Formula	Symmetry	Case	Method	Remark	Vibrational frequency below which modes carry 50% of the phonon heat flux [THz]	Λ_ph at 50% cumulative κ_ph [nm]
2H-AlN	-	N vacancy, charge +3, no free-carrier scattering, 1e20 defects/cm³, 300 K, relaxation-time approximation	PBEsol (partly with r2SCAN force constants) + T-matrix and Boltzmann transport	the same calculation in r2SCAN missed its lab check on dopants that give free carriers; the defect's scattering is probably a little low; a lower structure may have been missed; this charge state may not be the stable one	3.1	440
B3 AlSb	-	nitrogen replacing antimony (NSb), neutral, 1e20 defects/cm³, 300 K, relaxation-time approximation	PBEsol (partly with r2SCAN force constants) + T-matrix and Boltzmann transport	the same calculation in r2SCAN missed its lab check	0.95	760
β-SiC	-	substitutional Er impurity at the C site, BTE-RTA, T = 300 K, n_def = 1 × 10^20 cm^-3, charge q = +3, Er relaxed into a vacancy–Er_i-like complex, phonon–electron scattering omitted	PBEsol (partly with r2SCAN force constants) + T-matrix and Boltzmann transport	the same calculation in r2SCAN missed its lab check on dopants that give free carriers; the defect's scattering is probably a little low; may not be converged in the phonon mesh; from a small supercell, whose images affect the defect strongly	4.7	83
cubic MgO	Fm-3m	cadmium replacing magnesium (CdMg), neutral, 1e20 defects/cm³, 300 K, relaxation-time approximation	r2SCAN + T-matrix and Boltzmann transport	this method missed its lab check	6.8	24
alpha-Al2O3	R-3c	Pt on Al's site, charge +1, no free-carrier scattering, 1e20 defects/cm³, 300 K, relaxation-time approximation	PBEsol (partly with r2SCAN force constants) + T-matrix and Boltzmann transport	the same calculation in r2SCAN missed its lab check on dopants that give free carriers; the defect's scattering is probably a little low	4.9	24
cubic C	Fd-3m	scandium at a substitutional site (ScC), charge +1, no free-carrier scattering, 1e20 defects/cm³, 300 K, relaxation-time approximation	PBEsol (partly with r2SCAN force constants) + T-matrix and Boltzmann transport	the same calculation in r2SCAN missed its lab check on dopants that give free carriers; rough, as its electronic state depends on the k-points; rough, as it relaxed to another structure than r2SCAN's; that move may be an artifact of one k-point; rough, as its distortion may be an artifact of one k-point	4.6	1200
tetragonal rutile SnO2	-	germanium replacing tin (GeSn), neutral, 1e20 defects/cm³, 300 K, relaxation-time approximation	r2SCAN + T-matrix and Boltzmann transport	this method missed its lab check	2.9	82
zinc-blende GeSi	F-43m	W on Si's site, ordered model, neutral, 2 unpaired electrons, 1e20 defects/cm³, 300 K, relaxation-time approximation	r2SCAN + T-matrix and Boltzmann transport	this method missed its lab check; leaves out scattering by the defect's spin or reorientation; the real, disordered material conducts heat much less well	1.4	290
3C-GaP	-	boron replacing phosphorus (BP), charge -2, no free-carrier scattering, 1e20 defects/cm³, 300 K, relaxation-time approximation	r2SCAN + T-matrix and Boltzmann transport	this method missed its lab check on dopants that give free carriers; the defect's scattering is probably a little low	1.9	820